InGaZnO4 (space group P2/m), Vac_{O}–Sn_{In} complex, with its cations ordered, on the In site with 6 O neighbours at a mean 2.19 Å and the O site with 1 Ga + 3 In neighbours at a mean 2.15 Å, net spin 0 μB at charge +3 and 1 μB at charge +2, in a metastable form at charge +2 by r2SCAN (remark: one charge is never the lowest (negative U); the pair isn't bound at some charges) => mass-weighted lattice relaxation ΔQ between the +3 and +2 charge states 7.89 amu^½ Å, maximum ionic displacement between the +3 and +2 charge states 0.63 Å
wurtzite ZnO (space group P63mc), vacancy of O next to interstitial H, net spin 1 μB at charge +2 and 0 μB at charge +1, in a metastable form at charge +1 by HISS (remark: one charge is never the lowest (negative U); the pair isn't bound at some charges) => mass-weighted lattice relaxation ΔQ between the +2 and +1 charge states 6.02 amu^½ Å, maximum ionic displacement between the +2 and +1 charge states 0.38 Å
monoclinic HfO2, H_{i} center, net spin 0 μB at charge +1 and 1 μB at charge 0, in a metastable form at charge 0 by HSE06 (remark: one charge is never the lowest (negative U)) => mass-weighted lattice relaxation ΔQ between the +1 and 0 charge states 2.31 amu^½ Å, maximum ionic displacement between the +1 and 0 charge states 0.19 Å
a Si vacancy near the interface of pseudomorphic Si0.75Ge0.25 on Si(001), 4.8 Å into the Si0.75Ge0.25 from interface 1, at a site bonded to 4 Si by HSE06 (remark: one site in one model; one charge is only metastable; the defect moves or rebonds away from this site; includes a wider rearrangement of the stack; this method missed its lab check; includes rebonding) => 1D configuration coordinate offset ΔQ, charge states +2/0 29.8 amu^½ Å
diamond-cubic Ge, Ta_{Ge} center, net spin 1 μB at charge 0 and 2 μB at charge -1 by r2SCAN => mass-weighted lattice relaxation ΔQ between the 0 and -1 charge states 1.01 amu^½ Å, maximum ionic displacement between the 0 and -1 charge states 0.02 Å
H_i near the m-HfO2(001)/a-SiO2 interface, 0.5 Å into the amorphous SiO2 from interface 1, bonded to 1 O at charge +1, bonded to 2 Hf at charge -1 by HSE06 (remark: one site in one model; its depth differs with its charge; this method missed its lab check; includes rebonding) => 1D configuration coordinate offset ΔQ, charge states +1/-1 8.0 amu^½ Å
zinc blende ZnS (space group F-43m), Sn_{Zn} center, net spin 0 μB at charge +2 and 1 μB at charge +1 by HSE06 => mass-weighted lattice relaxation ΔQ between the +2 and +1 charge states 2.22 amu^½ Å, maximum ionic displacement between the +2 and +1 charge states 0.15 Å
4H-SiC, Vac_{Si}–Vac_{Si} complex, on the quasi-cubic site of Si and the quasi-cubic site of Si, net spin 2 μB at charge 0 and 3 μB at charge -1 by r2SCAN (remark: the same atoms are lower as another defect; the spin is unsure; may be a broken-symmetry spin state) => mass-weighted lattice relaxation ΔQ between the 0 and -1 charge states 0.79 amu^½ Å, maximum ionic displacement between the 0 and -1 charge states 0.09 Å
c-Si, Pt_{Si}–Ga_{Si} complex, net spin 1 μB at charge 0 and 0 μB at charge -1 by DD-r2SCAN (remark: the spin is unsure) => mass-weighted lattice relaxation ΔQ between the 0 and -1 charge states 2.85 amu^½ Å, maximum ionic displacement between the 0 and -1 charge states 0.15 Å
beta-Ga2O3 (space group C2/m), vacancy of O next to interstitial H, on the O site with 3 Ga neighbours at a mean 1.91 Å, net spin 0 μB at charge +3 and 1 μB at charge +2, in a metastable form at charge +3 by HSE06 (remark: it has rearranged away from the named sites; one charge is never the lowest (negative U); the pair isn't bound at some charges) => mass-weighted lattice relaxation ΔQ between the +3 and +2 charge states 7.19 amu^½ Å, maximum ionic displacement between the +3 and +2 charge states 0.76 Å
low quartz (SiO2), K_{i} center, net spin 1 μB at charge 0 and 0 μB at charge -1, in a metastable form at charge 0 by DD-r2SCAN (remark: one charge is never the lowest (negative U)) => mass-weighted lattice relaxation ΔQ between the 0 and -1 charge states 6.32 amu^½ Å, maximum ionic displacement between the 0 and -1 charge states 0.43 Å
alpha-Al2O3, Ru_{i} center, net spin 2 μB at charge 0 and 1 μB at charge -1 by HISS (remark: the spin is unsure; one charge is never the lowest (negative U)) => mass-weighted lattice relaxation ΔQ between the 0 and -1 charge states 11.33 amu^½ Å, maximum ionic displacement between the 0 and -1 charge states 0.97 Å